formula; symmetry; system; theory; remark; total spin magnetic moment of the cell [μ_B]; maximum local spin moment [μ_B]
TiMnIrSn; F-43m; neutral tin-on-manganese antisite, 32-atom cell; r²SCAN; doubtful: the moment doesn't fit the electron count, so bands are partly filled on this k-mesh; 19.74; 3.337